Computed values

## RuW7 [Im-3m], +1.6% uniaxial strain along [111], other dimensions held
CHGNet 0.3.0 (machine-learned potential) results
E(ε) − E(0): 5.417 meV atom⁻¹
axial stress under uniaxial loading (tensile positive): 7.138 GPa

## CaF2 [Fm-3m]
GW (G0W0 from LDA) results
theoretical electronic band gap: 11.03 eV
lab value: band gap = 11.92 eV